First-principles data

GdCoPbSi₂ in Aem2, #39 (under 10 GPa) was studied in GGA-PBEsol, where its D(E) averaged from about 0.2 eV below to about 0.2 eV above E_F equals 0.407 states/eV per atom, its spin polarisation near the Fermi level equals -8.58 % and its highest spin magnetic moment among all atomic sites equals 6.901 μB. CrMn₂Pd in Fm3̄m, #225 was studied in GGA-PBEsol (remark: doubtful), where its lowest zone-center optical phonon frequency (negative if imaginary) equals 181.2 cm⁻¹. Y₂Pt₃Pd₃ in Pmmm, #47 (biaxially strained by +1% in the (001) plane) was studied in rMS-RPBEl, where its volume per atom equals 17.2 Å³/atom. Within SCAN, Pb₂HgSnTeSe₃ in Pm, #6 (under 3 GPa) is found to have a D(E) averaged from about 0.2 eV below to about 0.2 eV above E_F of 0.168 states/eV per atom. Mo in Im-3m (-2.25% biaxial strain in the (111) plane) was studied in TPSS, where its D(E) averaged from about 0.2 eV below to about 0.2 eV above E_F equals 0.599 states/eV per atom and its avg. Fermi velocity v_F equals 8.145 10⁵ m/s. Co₄NiVS₈ in R3m, #160 (biaxially strained by +2% in the (0001) plane) was studied in r2SCAN meta-GGA, where its magnetization M equals 0.21 Bohr magnetons per atom. Ca₃Ga₃Si₂SbO₁₄ in P321, #150 (biaxially strained by +1.5% in the (0001) plane) was studied in GGA-PBEsol, where its energy difference ΔE with respect to the unstrained lattice equals 2.625 meV atom⁻¹ and its mean in-plane stress (negative in compression) equals 2.487 GPa. dilithium disulfide (LiS) in P6₃/mmc, #194 was studied in MACE-MPA-0 (machine-learned potential), where its stiffness matrix element C44 equals 11.40 GPa, its Poisson's ratio (Voigt–Reuss–Hill average) equals 0.286, its longitudinal sound velocity v_l (polycrystalline) equals 5.335 km/s, its shear sound speed (polycrystalline) equals 2.923 km/s and its Debye temperature from elastic constants equals 381.6 K.